At the LDA level, BaTaRhO6 in P312 shows a net spin moment of 0.22 μB per atom.
According to r²SCAN+rVV10, a (001)-oriented surface of Co₈Al in I4/mmm (d_slab = 7.0 Å) has a net spin moment of 1.58 μB per atom.
According to r2SCAN, a (100) film of FeIr2Pt (about 8 Å thick, with Mn for the outermost Fe) has a net spin moment of 1.02 μB per atom.
According to rVV10+U, a sheet of NpSeO₅ in P2₁/m (1L) has a net spin moment of 0.14 μB per atom.